1. Si(001)-(2×1) with SB steps lacking rebonded edge atoms and H passivation away from the reaction site, reaction Si2H6(g) → Si2H5* + H* (dissociative adsorption) at two neighbouring atoms of a step's edge (bare Si and bare Si), periodic surface cell, 4.73 nm²: rev-vdW-DF2//r2SCAN+rVV10 (remark: r2SCAN+rVV10 missed its lab check on barriers; a spin crossing wasn't calculated; its electronic state is in doubt) activation barrier from the adsorbed state 0.05 eV, saddle-point energy relative to the separated reactants -0.34 eV, reverse barrier 2.12 eV, overall kinetic barrier (largest cumulative energy climb between any state and a later one) 0.05 eV